Calculations on LaFeF₆ (lanthanum iron fluoride) (Fm-3m, cubic) with HSE06 yield a calculated band gap of 5.21 eV.

With r²SCAN, we obtain for YbLaSe₂S (Cmc2₁, orthorhombic) a shear modulus (Hill average) of 27.18 GPa, a Young's modulus (Hill average) of 72.13 GPa, an energy of mixing from LaYbS3 and LaYbSe3 in the Cmcm structure of 23.07 meV/atom, a Poisson's ratio (Hill average) of 0.327, a longitudinal speed of sound in a polycrystal of 4.048 km/s and a transverse speed of sound in a polycrystal of 2.054 km/s.

With PBEsol, we obtain for a neutral Pt antisite on the Au site (Pt_Au) in Ca₂PtAuN (calcium platinum gold nitride) (P4/mmm, tetragonal) (30-atom supercell) a density of states within about 0.4 eV of the Fermi level of 0.405 states/eV per atom.

With HSE06, we obtain for intermetallic TiAu₃Zn₂ (P4/mmm, tetragonal) a density of states within about 0.4 eV of the Fermi level of 0.326 states/eV per atom, a spin polarisation near the Fermi level of 8.34 % and a largest spin moment on one atom of 0.945 μB.

Calculations on Sn₂Cd₂AsSb₃ (C2, monoclinic) with HSE06 yield a calculated gap between filled and empty levels of 0.099 eV.

Calculations on a neutral Ga vacancy defect (Vac_Ga) (site 4 of 7) in Ga₇PAs₆ (Cm, monoclinic) (42-site supercell, all Δμ = 0 relative to the elemental phases) with PBEsol (remark: doubtful) yield a formation energy of 3.03 eV.

With r2SCANh, we obtain for Ga₂CaAs₂O₇ (R32, rhombohedral) a calculated widest gap near the Fermi level of 5.192 eV and a calculated gap between filled and empty levels of 5.192 eV.

With PBEsol, we obtain for AlB2-type ScB₂ (P6/mmm, hexagonal) a density of states within about 0.4 eV of the Fermi level of 0.295 states/eV per atom.

Calculations on intermetallic CaPt₂Ga₂ (100) (P4/nmm, tetragonal) (8.2 Å thick) with HSE06 yield a work function of 3.73 eV.

Calculations on intermetallic Nb₆PtAg (Pm-3, cubic) with r²SCAN yield a lattice constant a of 5.196 Å.

With HSE06, we obtain for CuScSrSeTe₂ (110) (Cmcm, orthorhombic) (7.9 Å thick) a surface energy of 0.47 J/m².

Calculations on Ag₆AsPSe₈ (Pm, monoclinic) with SCAN yield a hole mass (harmonic mean over directions) of 1.065 m_e.